[r2SCAN-D4//ωB97X-D3(BJ)] gas-phase electron-impact dissociative ionization SiF2Br2 + e⁻ → F⁺ + SiFBr2 + 2e⁻ (remark: not checked against measurements): thermochemical threshold energy at 0 K = 23.97 eV
[DD-PBE0 on HSE06 geometries] InGaZnO4 (space group P2/m), N on O's site next to a vacancy of In, Ga and Zn ordered in rows, charge 0, spin 1, on the In site with 6 O at a mean 2.19 Å and the O site with 1 Ga and 3 In at a mean 2.15 Å, about C1 symmetry, nucleus: In with 5 O at 2.10 to 2.24 Å and 1 N at 2.36 Å, 2.36 Å from the atom with the most spin: quadrupole coupling eQVzz/h of ¹¹⁵In = 184 MHz, net spin on the atom (in its Voronoi cell) = 0.040 electrons